DFT results

Compound & Symmetry & Functional & Remark & Net moment [μB per atom] \\
\hline
TbPdSb & F-43m & GGA-PBE & 4f moments left out & 0.00 \\
intermetallic LuSc$_2$Hf$_6$ & Cmcm, orthorhombic & r2SCAN meta-GGA & - & 0.00 \\
MnAu & P4/nmm & r2SCAN meta-GGA & - & 0.00 \\
K$_2$PdBr$_2$F$_2$ & Pmm2, orthorhombic & r²SCAN+rVV10 & - & 0.00 \\
lutetium beryllium oxide Lu$_2$BeO$_4$ & I4/mmm, tetragonal & HSE06 hybrid DFT & - & 0.00 \\
SrAsBr & Pnma, orthorhombic & GGA-PBE & - & 0.00 \\
LaScTeO$_6$ & P312, trigonal & HSE06 hybrid DFT & - & 0.00 \\
WO$_2$Br$_2$ & Cc, monoclinic & optB86b-vdW & - & 0.00 \\
potassium nickel tin arsenide K$_6$Ni$_2$Sn$_5$As$_7$ & P3m1, trigonal & r2SCAN meta-GGA & - & 0.00 \\
TaRe2 & P63/mmc & r2SCAN meta-GGA & - & 0.00 \\
zinc cobalt oxide ZnCoO$_2$ & Pna2$_1$, orthorhombic & r²SCAN+U & - & 0.00 \\
cesium samarium zinc telluride CsSmZnTe$_3$ & Cmcm, orthorhombic & r2SCAN meta-GGA & 4f moments left out & 0.00 \\
SrAgSF & P4/nmm & HSE06 hybrid DFT & - & 0.00 \\
iron molybdenum oxide FeMo$_2$O$_4$ & I4$_1$/amd, tetragonal & r²SCAN+U & the magnetic order is undecided & 0.00 \\
Lu$_4$O$_5$I$_2$ & P$\bar{4}$m2, tetragonal & r2SCAN meta-GGA & - & 0.00 \\
bismuth molybdenum oxide Bi$_2$MoO$_6$ & Cmce, orthorhombic & r2SCAN meta-GGA & - & 0.00 \\